First-principles data

Crystal	System	Method	WF [eV]
purple plague (Al2Au)	(311) face, 12.7-Å-thick slab	r2SCAN	4.68